{"compound": "NaCl-type calcium monoselenide(001)", "system": "film 17.9 angstroms in thickness", "method": "PBE", "average nearest-neighbour interatomic distance [Å]": 2.951, "geometric slab thickness excluding atomic radii [Å]": 15.00, "shortest interatomic distance [Å]": 2.899}
{"compound": "trigonal MoTaSe3Te", "space_group": "P3m1, No. 156", "system": "Sb_Te center, on 1 of 4 sublattice sites", "method": "PBE+D3(BJ)", "lattice parameter a [Å]": 3.344, "length of lattice vector c [Å]": 13.15, "avg. dopant–NN distance (3 neighbors) [Å]": 2.939, "ΔV_atom/V_atom [%]": -1.440}